Simulation summary

interstitial-type H defect near the boundary of non-crystalline La2O3 on non-crystalline SiO2, 4.0 Å into the amorphous La2O3 from interface 1, bonded to 1 O at charge +2, bonded to 2 La at charge -1 by HSE06 (remark: one site in one model; the glass itself may hold the carrier; not converged with the cell's size; its depth differs with its charge; this method missed its lab check) -> thermodynamic transition level ε(+2/+1) relative to the valence band maximum of amorphous La2O3 0.75 eV, conduction band minimum of amorphous La2O3 minus the (+2/+1) charge transition level 3.97 eV, thermodynamic transition level ε(+2/+1) relative to the valence band maximum of amorphous SiO2 2.88 eV, conduction band minimum of amorphous SiO2 minus the (+2/+1) charge transition level 4.60 eV
interstitial-type H defect near the boundary of non-crystalline La2O3 on non-crystalline HfO2, 5.3 Å into the amorphous La2O3 from interface 2, bonded to 1 La + 1 O at charge +1, bonded to 3 La at charge -1 by HSE06 (remark: one site in one model; a metastable level; includes a wider rearrangement of the stack; the H stays a proton, with its electrons on the stack's own atoms; this method missed its lab check) -> thermodynamic transition level ε(+1/0) relative to the valence band maximum of amorphous La2O3 3.97 eV, conduction band minimum of amorphous La2O3 minus the (+1/0) charge transition level 0.75 eV, thermodynamic transition level ε(+1/0) relative to the valence band maximum of amorphous HfO2 4.68 eV, conduction band minimum of amorphous HfO2 minus the (+1/0) charge transition level 0.87 eV, thermodynamic transition level ε(0/-1) relative to the valence band maximum of amorphous La2O3 1.93 eV, conduction band minimum of amorphous La2O3 minus the (0/-1) charge transition level 2.80 eV